r2SCAN gives As substituting for Sb in Y4SiSb2 (I-42d) (1 in 8) a lattice constant a of 8.949 angstrom, a length of lattice vector c of 9.207 angstrom, an average distance from the dopant site to its 8 nearest neighbors of 3.091 angstrom and a change in cell volume per atom of -1.283 %.
r2SCAN predicts that a Sb_{Pt} center in fluorite-type PtAl2 (on 1 of 16 sublattice sites) has a lattice constant a of 5.938 angstrom, an average distance from the dopant site to its 8 nearest neighbors of 2.809 angstrom and a change in cell volume per atom of 1.723 %.
r2SCAN predicts that NiRh2Al3 (P-3m1) has a lattice constant a of 4.167 angstrom and a length of lattice vector c of 5.118 angstrom.
r2SCAN gives an Ag_{Al} center in wurtzite AlN (P63mc) (on 1 of 36 sublattice sites) a lattice constant a of 3.119 angstrom, a length of lattice vector c of 4.998 angstrom, an average distance from the dopant site to its 4 nearest neighbors of 2.151 angstrom and a change in cell volume per atom of 1.188 %.